Relaxed structures from a DFT study of Pt(MeCp)Me3 adsorbed on fluorinated rutile TiO2(110), with 5.2 terminal F and 5.2 bridging F per nm²

They can include metastable forms and reference structures, such as a clean host or a free molecule. Learned potentials proposed many of the starting structures, and made any amorphous part.

A slab (C9F12H28O72PtTi36), relaxed in r2SCAN+rVV10 with the first 54 atoms held:
158
Lattice="10.9719 0 0 3.3121 10.4601 0 0 0 32" pbc="T T F"
H 0.694 0.504 5
H 3.074 2.247 5
H 5.455 3.991 5
H 7.835 5.734 5
H 10.216 7.477 5
H 12.597 9.221 5
H 6.2 1.511 5.433
O 2.484 1.582 5.391
O 4.865 3.325 5.391
H 8.581 3.255 5.433
H 10.962 4.998 5.433
O 7.245 5.068 5.391
H 2.371 6.741 5.433
O 9.626 6.812 5.391
H 4.751 8.485 5.433
O 12.007 8.555 5.391
H 7.132 10.228 5.433
O 3.415 10.299 5.391
O 6.676 0.872 6.001
O 9.057 2.615 6.001
O 11.438 4.358 6.001
O 2.846 6.102 6.001
O 5.227 7.845 6.001
O 7.608 9.588 6.001
Ti 0 0 7.27
Ti 5.486 0 7.27
O 9.032 0.152 7.27
O 4.321 1.591 7.27
Ti 2.381 1.743 7.27
Ti 7.867 1.743 7.27
O 11.413 1.895 7.27
O 6.701 3.335 7.27
Ti 4.761 3.487 7.27
Ti 10.247 3.487 7.27
O 2.821 3.639 7.27
O 9.082 5.078 7.27
Ti 1.656 5.23 7.27
Ti 7.142 5.23 7.27
O 5.202 5.382 7.27
O 11.463 6.821 7.27
Ti 4.037 6.973 7.27
Ti 9.523 6.973 7.27
O 7.583 7.125 7.27
O 2.871 8.565 7.27
Ti 6.417 8.717 7.27
Ti 11.903 8.717 7.27
O 9.963 8.869 7.27
O 5.252 10.308 7.27
O 6.676 0.872 8.538
O 9.057 2.615 8.538
O 11.438 4.358 8.538
O 2.846 6.102 8.538
O 5.227 7.845 8.538
O 7.608 9.588 8.538
O 2.401 1.732 9.29
O 4.781 3.476 9.291
O 7.163 5.219 9.291
O 9.542 6.963 9.29
O 11.923 8.706 9.29
O 3.332 10.449 9.29
O 8.624 0.727 10.533
Ti 6.698 0.869 10.482
O 4.764 1.004 10.545
O 11.005 2.47 10.533
Ti 9.081 2.612 10.482
O 7.145 2.748 10.548
O 2.413 4.213 10.536
Ti 11.46 4.355 10.485
O 9.526 4.491 10.547
O 4.793 5.956 10.533
Ti 2.868 6.098 10.485
O 11.906 6.234 10.548
O 7.174 7.7 10.534
Ti 5.249 7.84 10.482
O 3.313 7.976 10.547
O 9.555 9.444 10.532
Ti 7.631 9.585 10.481
O 5.694 9.719 10.548
Ti 1.261 0.901 10.571
Ti 3.642 2.646 10.574
Ti 6.021 4.388 10.577
Ti 8.399 6.129 10.572
Ti 10.78 7.873 10.573
Ti 13.161 9.617 10.57
O 2.396 1.74 11.834
O 4.777 3.484 11.835
O 7.155 5.231 11.834
O 9.539 6.971 11.833
O 11.917 8.715 11.832
O 3.326 10.458 11.831
O 6.693 0.863 12.518
O 9.082 2.609 12.52
O 11.458 4.349 12.526
O 2.868 6.09 12.526
O 5.241 7.828 12.521
O 7.629 9.58 12.515
Ti 5.46 0.052 13.703
Ti 7.846 1.796 13.691
Ti 10.223 3.542 13.713
Ti 12.602 5.284 13.708
Ti 4.009 7.025 13.713
Ti 6.392 8.766 13.689
O 9.028 0.171 13.8
O 4.358 1.556 13.78
O 11.414 1.915 13.811
O 6.741 3.305 13.781
O 2.822 3.655 13.82
O 9.117 5.043 13.783
O 5.199 5.397 13.821
O 11.501 6.79 13.781
O 7.583 7.147 13.81
O 2.907 8.53 13.785
O 9.959 8.888 13.816
O 5.283 10.271 13.779
Ti 10.957 0.046 13.884
Ti 2.366 1.786 13.892
Ti 4.748 3.528 13.902
Ti 7.125 5.271 13.901
Ti 9.505 7.017 13.89
Ti 11.888 8.761 13.891
F 6.7 0.876 15.015
F 9.07 2.607 15.024
F 11.452 4.357 15.029
F 2.859 6.099 15.031
F 5.247 7.843 15.027
F 7.608 9.591 15.01
F 2.426 1.679 15.662
F 4.815 3.42 15.668
F 7.184 5.205 15.668
F 9.573 6.92 15.659
F 11.94 8.686 15.663
F 3.337 10.424 15.655
H 5.203 9.858 16.949
H 10.296 8.786 17.529
C 5.886 0.27 17.745
H 6.68 1 17.703
H 7.85 7.663 17.704
C 9.364 9.311 17.667
C 8.069 8.719 17.761
C 4.502 0.553 17.871
H 4.047 1.531 17.899
C 5.634 9.601 17.92
C 7.106 9.76 17.871
H 5.348 8.577 18.158
H 5.181 10.279 18.646
Pt 8.521 9.849 19.757
H 10.121 7.965 20.555
H 5.756 1.745 20.772
H 6.228 9.156 20.797
H 7.179 0.676 20.855
H 3.165 0.458 20.994
C 6.101 0.741 21.022
H 8.453 7.515 20.983
C 9.181 8.327 20.975
C 6.935 9.934 21.085
H 9.342 8.678 21.993
H 5.882 0.53 22.067
H 7.265 9.771 22.109

A slab (C9F12H28O72PtTi36), relaxed in r2SCAN+rVV10 with the first 54 atoms held:
158
Lattice="10.9719 0 0 3.3121 10.4601 0 0 0 32" pbc="T T F"
H 0.694 0.504 5
H 3.074 2.247 5
H 5.455 3.991 5
H 7.835 5.734 5
H 10.216 7.477 5
H 12.597 9.221 5
H 6.2 1.511 5.433
O 2.484 1.582 5.391
O 4.865 3.325 5.391
H 8.581 3.255 5.433
H 10.962 4.998 5.433
O 7.245 5.068 5.391
H 2.371 6.741 5.433
O 9.626 6.812 5.391
H 4.751 8.485 5.433
O 12.007 8.555 5.391
H 7.132 10.228 5.433
O 3.415 10.299 5.391
O 6.676 0.872 6.001
O 9.057 2.615 6.001
O 11.438 4.358 6.001
O 2.846 6.102 6.001
O 5.227 7.845 6.001
O 7.608 9.588 6.001
Ti 0 0 7.27
Ti 5.486 0 7.27
O 9.032 0.152 7.27
O 4.321 1.591 7.27
Ti 2.381 1.743 7.27
Ti 7.867 1.743 7.27
O 11.413 1.895 7.27
O 6.701 3.335 7.27
Ti 4.761 3.487 7.27
Ti 10.247 3.487 7.27
O 2.821 3.639 7.27
O 9.082 5.078 7.27
Ti 1.656 5.23 7.27
Ti 7.142 5.23 7.27
O 5.202 5.382 7.27
O 11.463 6.821 7.27
Ti 4.037 6.973 7.27
Ti 9.523 6.973 7.27
O 7.583 7.125 7.27
O 2.871 8.565 7.27
Ti 6.417 8.717 7.27
Ti 11.903 8.717 7.27
O 9.963 8.869 7.27
O 5.252 10.308 7.27
O 6.676 0.872 8.538
O 9.057 2.615 8.538
O 11.438 4.358 8.538
O 2.846 6.102 8.538
O 5.227 7.845 8.538
O 7.608 9.588 8.538
O 2.405 1.734 9.289
O 4.783 3.478 9.291
O 7.165 5.22 9.291
O 9.545 6.963 9.291
O 11.927 8.708 9.289
O 3.334 10.452 9.289
O 8.62 0.722 10.536
Ti 6.681 0.855 10.479
O 4.759 0.998 10.547
O 11.001 2.465 10.534
Ti 9.063 2.6 10.48
O 7.14 2.741 10.546
O 2.41 4.209 10.534
Ti 11.444 4.342 10.483
O 9.523 4.486 10.547
O 4.79 5.951 10.536
Ti 2.852 6.087 10.484
O 11.902 6.229 10.548
O 7.171 7.695 10.535
Ti 5.233 7.828 10.483
O 3.312 7.972 10.547
O 9.552 9.439 10.533
Ti 7.613 9.572 10.483
O 5.692 9.715 10.548
Ti 1.161 0.827 10.572
Ti 3.544 2.572 10.569
Ti 5.926 4.315 10.576
Ti 8.305 6.058 10.574
Ti 10.681 7.799 10.578
Ti 13.063 9.543 10.568
O 2.396 1.739 11.831
O 4.782 3.473 11.835
O 7.159 5.219 11.834
O 9.539 6.967 11.834
O 11.919 8.709 11.832
O 3.332 10.448 11.828
O 6.69 0.852 12.521
O 9.075 2.605 12.518
O 11.458 4.344 12.524
O 2.866 6.086 12.524
O 5.249 7.826 12.524
O 7.631 9.571 12.525
Ti 7.929 1.669 13.682
Ti 10.314 3.411 13.706
Ti 1.719 5.157 13.708
Ti 4.097 6.9 13.707
Ti 6.476 8.643 13.707
Ti 8.858 10.38 13.71
O 9.036 0.166 13.786
O 4.354 1.549 13.824
O 11.4 1.903 13.77
O 6.74 3.292 13.809
O 2.828 3.657 13.781
O 9.12 5.04 13.81
O 5.202 5.392 13.79
O 11.5 6.782 13.81
O 7.583 7.135 13.792
O 2.91 8.522 13.796
O 9.966 8.883 13.794
O 5.297 10.27 13.8
Ti 2.434 1.681 13.883
Ti 4.814 3.427 13.892
Ti 7.197 5.168 13.896
Ti 9.574 6.908 13.907
Ti 11.958 8.649 13.89
Ti 3.366 10.394 13.885
F 6.704 0.859 15.026
F 9.073 2.597 15.023
F 11.459 4.335 15.027
F 2.867 6.086 15.028
F 5.246 7.831 15.027
F 7.631 9.562 15.028
F 2.311 1.802 15.642
F 4.771 3.496 15.667
F 7.139 5.229 15.665
F 9.522 6.996 15.669
F 11.919 8.742 15.658
F 3.338 10.457 15.652
H 7.088 2.765 16.698
H 4.347 1.206 16.835
H 8.862 0.496 16.982
H 9.915 9.753 16.963
H 10.002 1.708 17.532
H 7.165 10.204 17.729
C 4.188 0.775 17.821
C 7.137 2.623 17.765
C 9.198 1.044 17.862
C 9.726 9.582 18.02
H 8.925 8.858 18.142
H 3.433 1.365 18.346
C 8.1 1.832 18.473
H 5.458 3.894 18.479
H 10.633 9.222 18.508
H 9.622 0.329 18.567
C 6.279 3.235 18.713
Pt 5.934 0.947 18.873
C 7.816 1.954 19.865
C 6.695 2.82 20.017
H 7.65 9.589 19.953
C 8.423 10.243 20.352
H 8.371 1.48 20.66
H 9.197 9.638 20.825
H 6.243 3.12 20.95
H 4.675 0.458 21.092

A slab (C9F12H28O72PtTi36), relaxed in r2SCAN+rVV10 with the first 54 atoms held:
158
Lattice="10.9719 0 0 3.3121 10.4601 0 0 0 32" pbc="T T F"
H 0.694 0.504 5
H 3.074 2.247 5
H 5.455 3.991 5
H 7.835 5.734 5
H 10.216 7.477 5
H 12.597 9.221 5
H 6.2 1.511 5.433
O 2.484 1.582 5.391
O 4.865 3.325 5.391
H 8.581 3.255 5.433
H 10.962 4.998 5.433
O 7.245 5.068 5.391
H 2.371 6.741 5.433
O 9.626 6.812 5.391
H 4.751 8.485 5.433
O 12.007 8.555 5.391
H 7.132 10.228 5.433
O 3.415 10.299 5.391
O 6.676 0.872 6.001
O 9.057 2.615 6.001
O 11.438 4.358 6.001
O 2.846 6.102 6.001
O 5.227 7.845 6.001
O 7.608 9.588 6.001
Ti 0 0 7.27
Ti 5.486 0 7.27
O 9.032 0.152 7.27
O 4.321 1.591 7.27
Ti 2.381 1.743 7.27
Ti 7.867 1.743 7.27
O 11.413 1.895 7.27
O 6.701 3.335 7.27
Ti 4.761 3.487 7.27
Ti 10.247 3.487 7.27
O 2.821 3.639 7.27
O 9.082 5.078 7.27
Ti 1.656 5.23 7.27
Ti 7.142 5.23 7.27
O 5.202 5.382 7.27
O 11.463 6.821 7.27
Ti 4.037 6.973 7.27
Ti 9.523 6.973 7.27
O 7.583 7.125 7.27
O 2.871 8.565 7.27
Ti 6.417 8.717 7.27
Ti 11.903 8.717 7.27
O 9.963 8.869 7.27
O 5.252 10.308 7.27
O 6.676 0.872 8.538
O 9.057 2.615 8.538
O 11.438 4.358 8.538
O 2.846 6.102 8.538
O 5.227 7.845 8.538
O 7.608 9.588 8.538
O 2.404 1.734 9.29
O 4.785 3.477 9.289
O 7.165 5.22 9.29
O 9.546 6.965 9.289
O 11.927 8.707 9.291
O 3.336 10.451 9.29
O 8.621 0.723 10.532
Ti 6.683 0.856 10.482
O 4.762 0.999 10.548
O 11.001 2.465 10.535
Ti 9.062 2.598 10.485
O 7.142 2.743 10.548
O 2.409 4.208 10.533
Ti 11.443 4.341 10.484
O 9.522 4.485 10.549
O 4.79 5.952 10.533
Ti 2.851 6.083 10.482
O 11.902 6.228 10.548
O 7.171 7.695 10.531
Ti 5.232 7.829 10.482
O 3.31 7.971 10.549
O 9.552 9.439 10.534
Ti 7.613 9.571 10.481
O 5.692 9.716 10.545
Ti 1.159 0.824 10.573
Ti 3.54 2.568 10.572
Ti 5.923 4.314 10.569
Ti 8.303 6.058 10.575
Ti 10.685 7.801 10.569
Ti 13.064 9.543 10.579
O 2.399 1.734 11.833
O 4.778 3.48 11.831
O 7.159 5.224 11.833
O 9.54 6.964 11.832
O 11.918 8.712 11.833
O 3.329 10.452 11.834
O 6.705 0.856 12.522
O 9.079 2.593 12.527
O 11.458 4.338 12.526
O 2.863 6.079 12.52
O 5.251 7.829 12.518
O 7.627 9.568 12.516
Ti 7.93 1.67 13.714
Ti 10.308 3.413 13.708
Ti 1.714 5.156 13.712
Ti 4.096 6.896 13.692
Ti 6.478 8.645 13.705
Ti 8.861 10.386 13.691
O 9.037 0.165 13.799
O 4.363 1.553 13.804
O 11.415 1.905 13.799
O 6.742 3.295 13.807
O 2.819 3.648 13.789
O 9.118 5.035 13.801
O 5.205 5.396 13.779
O 11.505 6.781 13.8
O 7.587 7.141 13.797
O 2.907 8.523 13.801
O 9.962 8.878 13.788
O 5.293 10.267 13.801
Ti 2.433 1.68 13.892
Ti 4.813 3.425 13.882
Ti 7.195 5.166 13.894
Ti 9.576 6.91 13.888
Ti 11.957 8.652 13.899
Ti 3.366 10.394 13.902
F 6.694 0.849 15.029
F 9.076 2.601 15.031
F 11.456 4.344 15.029
F 2.872 6.086 15.023
F 5.234 7.826 15.016
F 7.626 9.587 15.012
F 2.399 1.739 15.665
F 4.761 3.518 15.652
F 7.138 5.251 15.664
F 9.549 6.964 15.66
F 11.893 8.73 15.665
F 3.337 10.45 15.671
H 4.706 1.499 16.87
H 7.779 6.79 17.617
H 5.257 7.731 17.699
C 7.492 7.825 17.716
C 6.153 8.329 17.743
C 8.376 8.943 17.798
H 9.454 8.899 17.774
C 6.208 9.743 17.823
H 5.369 10.421 17.808
C 4.794 1.061 17.868
C 7.597 10.13 17.851
H 5.842 1.102 18.165
H 4.206 1.696 18.532
Pt 7.115 8.85 19.766
H 8.656 6.971 20.686
H 4.668 8.783 20.709
H 4.867 0.549 20.78
H 3.082 0.643 20.888
H 5.446 7.186 20.852
C 3.956 0.011 21.044
C 5.58 8.26 20.998
C 8.45 7.974 21.064
H 9.377 8.548 21.088
H 5.797 8.459 22.046
H 8.039 7.911 22.071
H 7.316 10.155 22.083

A slab (C9F12H28O72PtTi36), relaxed in r2SCAN+rVV10 with the first 54 atoms held:
158
Lattice="10.9719 0 0 3.3121 10.4601 0 0 0 32" pbc="T T F"
H 0.694 0.504 5
H 3.074 2.247 5
H 5.455 3.991 5
H 7.835 5.734 5
H 10.216 7.477 5
H 12.597 9.221 5
H 6.2 1.511 5.433
O 2.484 1.582 5.391
O 4.865 3.325 5.391
H 8.581 3.255 5.433
H 10.962 4.998 5.433
O 7.245 5.068 5.391
H 2.371 6.741 5.433
O 9.626 6.812 5.391
H 4.751 8.485 5.433
O 12.007 8.555 5.391
H 7.132 10.228 5.433
O 3.415 10.299 5.391
O 6.676 0.872 6.001
O 9.057 2.615 6.001
O 11.438 4.358 6.001
O 2.846 6.102 6.001
O 5.227 7.845 6.001
O 7.608 9.588 6.001
Ti 0 0 7.27
Ti 5.486 0 7.27
O 9.032 0.152 7.27
O 4.321 1.591 7.27
Ti 2.381 1.743 7.27
Ti 7.867 1.743 7.27
O 11.413 1.895 7.27
O 6.701 3.335 7.27
Ti 4.761 3.487 7.27
Ti 10.247 3.487 7.27
O 2.821 3.639 7.27
O 9.082 5.078 7.27
Ti 1.656 5.23 7.27
Ti 7.142 5.23 7.27
O 5.202 5.382 7.27
O 11.463 6.821 7.27
Ti 4.037 6.973 7.27
Ti 9.523 6.973 7.27
O 7.583 7.125 7.27
O 2.871 8.565 7.27
Ti 6.417 8.717 7.27
Ti 11.903 8.717 7.27
O 9.963 8.869 7.27
O 5.252 10.308 7.27
O 6.676 0.872 8.538
O 9.057 2.615 8.538
O 11.438 4.358 8.538
O 2.846 6.102 8.538
O 5.227 7.845 8.538
O 7.608 9.588 8.538
O 2.404 1.734 9.29
O 4.783 3.478 9.291
O 7.165 5.221 9.291
O 9.546 6.965 9.29
O 11.926 8.708 9.289
O 3.334 10.451 9.29
O 8.62 0.724 10.535
Ti 6.682 0.856 10.482
O 4.76 1 10.547
O 11 2.466 10.535
Ti 9.062 2.599 10.485
O 7.141 2.744 10.546
O 2.408 4.209 10.534
Ti 11.443 4.341 10.485
O 9.521 4.487 10.548
O 4.788 5.952 10.535
Ti 2.85 6.085 10.482
O 11.9 6.229 10.546
O 7.17 7.696 10.532
Ti 5.233 7.828 10.482
O 3.31 7.973 10.547
O 9.552 9.441 10.535
Ti 7.613 9.572 10.481
O 5.691 9.717 10.545
Ti 1.162 0.828 10.575
Ti 3.542 2.572 10.571
Ti 5.921 4.314 10.578
Ti 8.299 6.056 10.574
Ti 10.68 7.8 10.571
Ti 13.065 9.545 10.569
O 2.393 1.74 11.832
O 4.777 3.479 11.833
O 7.156 5.226 11.834
O 9.536 6.971 11.833
O 11.918 8.712 11.831
O 3.328 10.456 11.833
O 6.697 0.866 12.522
O 9.071 2.606 12.527
O 11.452 4.346 12.526
O 2.857 6.085 12.52
O 5.246 7.834 12.518
O 7.622 9.575 12.515
Ti 5.458 0.049 13.69
Ti 7.84 1.792 13.713
Ti 10.22 3.534 13.708
Ti 12.598 5.276 13.712
Ti 4.005 7.021 13.691
Ti 6.391 8.763 13.704
O 9.029 0.17 13.813
O 4.353 1.554 13.782
O 11.407 1.91 13.809
O 6.739 3.303 13.793
O 2.819 3.657 13.809
O 9.115 5.045 13.793
O 5.197 5.396 13.808
O 11.495 6.784 13.782
O 7.579 7.143 13.808
O 2.91 8.53 13.771
O 9.964 8.888 13.809
O 5.291 10.273 13.79
Ti 10.95 0.037 13.893
Ti 2.36 1.781 13.891
Ti 4.74 3.525 13.9
Ti 7.119 5.268 13.903
Ti 9.501 7.01 13.892
Ti 11.883 8.752 13.882
F 6.682 0.865 15.028
F 9.071 2.608 15.031
F 11.451 4.35 15.029
F 2.861 6.101 15.023
F 5.232 7.828 15.015
F 7.634 9.576 15.011
F 2.411 1.721 15.662
F 4.8 3.434 15.665
F 7.169 5.218 15.672
F 9.557 6.953 15.665
F 11.962 8.666 15.651
F 3.358 10.41 15.663
H 10.048 9.25 16.89
H 4.998 10.419 17.593
H 5.232 7.736 17.698
C 6.047 8.442 17.743
C 5.918 9.867 17.704
H 4.164 1.012 17.759
H 7.853 7.129 17.831
C 7.424 8.119 17.835
C 7.23 10.421 17.791
C 8.166 9.353 17.857
C 9.643 9.471 17.881
H 6.65 0.015 18.16
H 10.092 8.748 18.563
Pt 6.786 9.249 19.764
H 2.032 0.761 20.647
H 6.095 6.907 20.724
H 4.747 8.066 20.848
H 9.135 9.749 20.793
H 8.775 8 20.922
C 2.948 0.315 21.04
C 5.819 7.925 21.003
H 3.735 1.069 21.063
C 8.383 9.007 21.06
H 6.086 10.404 22.049
H 6.061 8.093 22.05
H 8.079 9.147 22.095

A slab (C9F12H28O72PtTi36), relaxed in r2SCAN+rVV10 with the first 54 atoms held:
158
Lattice="10.9719 0 0 3.3121 10.4601 0 0 0 32" pbc="T T F"
H 0.694 0.504 5
H 3.074 2.247 5
H 5.455 3.991 5
H 7.835 5.734 5
H 10.216 7.477 5
H 12.597 9.221 5
H 6.2 1.511 5.433
O 2.484 1.582 5.391
O 4.865 3.325 5.391
H 8.581 3.255 5.433
H 10.962 4.998 5.433
O 7.245 5.068 5.391
H 2.371 6.741 5.433
O 9.626 6.812 5.391
H 4.751 8.485 5.433
O 12.007 8.555 5.391
H 7.132 10.228 5.433
O 3.415 10.299 5.391
O 6.676 0.872 6.001
O 9.057 2.615 6.001
O 11.438 4.358 6.001
O 2.846 6.102 6.001
O 5.227 7.845 6.001
O 7.608 9.588 6.001
Ti 0 0 7.27
Ti 5.486 0 7.27
O 9.032 0.152 7.27
O 4.321 1.591 7.27
Ti 2.381 1.743 7.27
Ti 7.867 1.743 7.27
O 11.413 1.895 7.27
O 6.701 3.335 7.27
Ti 4.761 3.487 7.27
Ti 10.247 3.487 7.27
O 2.821 3.639 7.27
O 9.082 5.078 7.27
Ti 1.656 5.23 7.27
Ti 7.142 5.23 7.27
O 5.202 5.382 7.27
O 11.463 6.821 7.27
Ti 4.037 6.973 7.27
Ti 9.523 6.973 7.27
O 7.583 7.125 7.27
O 2.871 8.565 7.27
Ti 6.417 8.717 7.27
Ti 11.903 8.717 7.27
O 9.963 8.869 7.27
O 5.252 10.308 7.27
O 6.676 0.872 8.538
O 9.057 2.615 8.538
O 11.438 4.358 8.538
O 2.846 6.102 8.538
O 5.227 7.845 8.538
O 7.608 9.588 8.538
O 2.402 1.734 9.292
O 4.784 3.479 9.291
O 7.164 5.222 9.29
O 9.545 6.965 9.29
O 11.926 8.709 9.29
O 3.336 10.453 9.29
O 8.62 0.724 10.536
Ti 6.681 0.858 10.483
O 4.76 1.001 10.545
O 11 2.466 10.537
Ti 9.063 2.599 10.483
O 7.141 2.744 10.547
O 2.408 4.21 10.536
Ti 11.443 4.343 10.483
O 9.521 4.487 10.547
O 4.788 5.953 10.534
Ti 2.851 6.085 10.482
O 11.901 6.23 10.547
O 7.169 7.697 10.536
Ti 5.231 7.829 10.478
O 3.309 7.973 10.544
O 9.552 9.441 10.534
Ti 7.615 9.573 10.478
O 5.691 9.717 10.547
Ti 1.164 0.829 10.566
Ti 3.542 2.573 10.582
Ti 5.92 4.314 10.573
Ti 8.301 6.058 10.572
Ti 10.682 7.801 10.574
Ti 13.061 9.543 10.574
O 2.396 1.739 11.835
O 4.775 3.483 11.835
O 7.156 5.225 11.832
O 9.537 6.97 11.831
O 11.919 8.712 11.832
O 3.328 10.453 11.834
O 6.692 0.866 12.525
O 9.072 2.608 12.525
O 11.454 4.35 12.526
O 2.858 6.091 12.526
O 5.232 7.83 12.515
O 7.629 9.586 12.514
Ti 5.464 0.05 13.71
Ti 7.841 1.793 13.709
Ti 10.217 3.538 13.71
Ti 12.599 5.273 13.71
Ti 4.003 7.02 13.708
Ti 6.396 8.758 13.67
O 9.031 0.172 13.807
O 4.356 1.556 13.789
O 11.411 1.913 13.807
O 6.737 3.304 13.79
O 2.817 3.655 13.817
O 9.12 5.048 13.786
O 5.196 5.4 13.819
O 11.493 6.788 13.796
O 7.575 7.146 13.792
O 2.903 8.528 13.796
O 9.959 8.889 13.799
O 5.29 10.272 13.783
Ti 10.951 0.044 13.877
Ti 2.362 1.776 13.897
Ti 4.74 3.523 13.906
Ti 7.119 5.268 13.891
Ti 9.504 7.014 13.893
Ti 11.882 8.756 13.9
F 6.69 0.865 15.028
F 9.072 2.611 15.029
F 11.449 4.351 15.031
F 2.856 6.096 15.031
F 5.248 7.841 15.016
F 7.622 9.571 15.014
F 2.414 1.691 15.667
F 4.801 3.442 15.669
F 7.195 5.218 15.659
F 9.523 6.965 15.664
F 11.915 8.699 15.665
F 3.365 10.424 15.655
H 5.604 9.719 16.621
H 4.942 6.005 16.746
H 3.164 8.299 16.893
H 7.471 7.837 17.189
C 5.947 9.412 17.595
C 4.859 5.863 17.821
H 2.471 6.984 17.876
C 3.019 7.923 17.902
C 6.922 8.442 17.898
H 3.954 5.304 18.048
H 0.374 0.51 18.176
H 5.737 5.319 18.176
H 13.447 8.657 18.499
H 1.654 1.579 18.717
Pt 4.887 7.695 18.756
C 5.459 9.979 18.829
C 1.161 0.625 18.924
C 7.058 8.382 19.324
H 0.711 0.679 19.915
H 7.74 7.749 19.87
C 6.144 9.323 19.885
H 3.097 6.159 19.978
C 3.882 6.832 20.319
H 4.607 6.272 20.916
H 3.44 7.617 20.937
H 5.998 9.514 20.938

A slab (C9F12H28O72PtTi36), relaxed in r2SCAN+rVV10 with the first 54 atoms held:
158
Lattice="10.9719 0 0 3.3121 10.4601 0 0 0 32" pbc="T T F"
H 0.694 0.504 5
H 3.074 2.247 5
H 5.455 3.991 5
H 7.835 5.734 5
H 10.216 7.477 5
H 12.597 9.221 5
H 6.2 1.511 5.433
O 2.484 1.582 5.391
O 4.865 3.325 5.391
H 8.581 3.255 5.433
H 10.962 4.998 5.433
O 7.245 5.068 5.391
H 2.371 6.741 5.433
O 9.626 6.812 5.391
H 4.751 8.485 5.433
O 12.007 8.555 5.391
H 7.132 10.228 5.433
O 3.415 10.299 5.391
O 6.676 0.872 6.001
O 9.057 2.615 6.001
O 11.438 4.358 6.001
O 2.846 6.102 6.001
O 5.227 7.845 6.001
O 7.608 9.588 6.001
Ti 0 0 7.27
Ti 5.486 0 7.27
O 9.032 0.152 7.27
O 4.321 1.591 7.27
Ti 2.381 1.743 7.27
Ti 7.867 1.743 7.27
O 11.413 1.895 7.27
O 6.701 3.335 7.27
Ti 4.761 3.487 7.27
Ti 10.247 3.487 7.27
O 2.821 3.639 7.27
O 9.082 5.078 7.27
Ti 1.656 5.23 7.27
Ti 7.142 5.23 7.27
O 5.202 5.382 7.27
O 11.463 6.821 7.27
Ti 4.037 6.973 7.27
Ti 9.523 6.973 7.27
O 7.583 7.125 7.27
O 2.871 8.565 7.27
Ti 6.417 8.717 7.27
Ti 11.903 8.717 7.27
O 9.963 8.869 7.27
O 5.252 10.308 7.27
O 6.676 0.872 8.538
O 9.057 2.615 8.538
O 11.438 4.358 8.538
O 2.846 6.102 8.538
O 5.227 7.845 8.538
O 7.608 9.588 8.538
O 2.401 1.732 9.29
O 4.781 3.475 9.29
O 7.164 5.218 9.291
O 9.543 6.962 9.29
O 11.923 8.704 9.29
O 3.333 10.449 9.291
O 8.624 0.726 10.531
Ti 6.698 0.868 10.482
O 4.764 1.003 10.547
O 11.005 2.469 10.533
Ti 9.079 2.61 10.484
O 7.145 2.747 10.548
O 2.413 4.212 10.534
Ti 11.46 4.353 10.484
O 9.525 4.489 10.548
O 4.793 5.955 10.531
Ti 2.868 6.097 10.484
O 11.906 6.233 10.549
O 7.174 7.699 10.533
Ti 5.247 7.839 10.482
O 3.313 7.976 10.548
O 9.556 9.443 10.532
Ti 7.63 9.582 10.481
O 5.694 9.718 10.548
Ti 1.255 0.895 10.569
Ti 3.639 2.642 10.569
Ti 6.018 4.386 10.579
Ti 8.396 6.126 10.569
Ti 10.781 7.873 10.567
Ti 13.161 9.616 10.579
O 2.395 1.74 11.831
O 4.777 3.485 11.833
O 7.154 5.231 11.833
O 9.538 6.968 11.832
O 11.916 8.717 11.834
O 3.325 10.457 11.832
O 6.702 0.861 12.52
O 9.079 2.6 12.523
O 11.458 4.345 12.524
O 2.871 6.089 12.525
O 5.242 7.826 12.521
O 7.631 9.575 12.514
Ti 5.459 0.056 13.697
Ti 7.846 1.792 13.704
Ti 10.221 3.539 13.708
Ti 12.601 5.284 13.706
Ti 4.012 7.02 13.712
Ti 6.389 8.768 13.692
O 9.032 0.168 13.816
O 4.361 1.557 13.769
O 11.412 1.91 13.813
O 6.742 3.302 13.786
O 2.822 3.654 13.815
O 9.113 5.036 13.773
O 5.201 5.396 13.82
O 11.505 6.788 13.773
O 7.584 7.144 13.813
O 2.907 8.527 13.787
O 9.96 8.883 13.819
O 5.285 10.269 13.766
Ti 10.959 0.038 13.903
Ti 2.361 1.788 13.876
Ti 4.747 3.526 13.896
Ti 7.128 5.268 13.902
Ti 9.504 7.018 13.876
Ti 11.889 8.757 13.894
F 6.691 0.868 15.023
F 9.072 2.608 15.028
F 11.451 4.356 15.026
F 2.86 6.095 15.029
F 5.249 7.844 15.027
F 7.611 9.599 15.006
F 2.432 1.67 15.646
F 9.583 6.886 15.646
F 4.807 3.42 15.664
F 7.184 5.208 15.67
F 11.935 8.672 15.666
F 3.367 10.41 15.666
H 10.096 8.647 17.305
H 7.634 7.581 17.446
H 3.561 2.245 17.59
C 9.197 9.174 17.585
C 7.884 8.61 17.658
C 5.782 0.098 17.91
H 6.594 0.809 17.933
C 6.978 9.644 18.019
H 5.907 9.554 18.116
C 4.415 0.401 18.166
C 3.866 1.736 18.507
H 4.615 2.359 18.997
H 2.989 1.656 19.15
Pt 8.466 9.281 19.771
H 10.917 8.597 20.287
H 8.305 6.791 20.479
H 6.701 7.55 20.645
C 7.768 7.671 20.838
C 10.207 9.195 20.862
H 10.609 10.199 21.001
H 4.805 0.971 21.217
H 6.684 10.368 21.355
C 7.773 10.407 21.365
H 10.043 8.735 21.836
H 7.933 7.788 21.908
H 8.147 10.027 22.312
